First-principles data

heavily rhenium-doped β-Ga₂O₃ (C2/m) with dopants occupying 8.33% of the gallium sites (3.2×10²¹ atoms/cm³), periodic array of neutral dopants, site beside 6 O, at the undoped r2SCAN lattice, no spin-orbit coupling by r2SCAN (remark: not checked against measurements; dopant states pin the Fermi level, so the carrier count is an estimate) => atom-projected weight of Re at the conduction band edge EC 10 %, CB edge exchange splitting (minority spin minus majority spin) -0.033 eV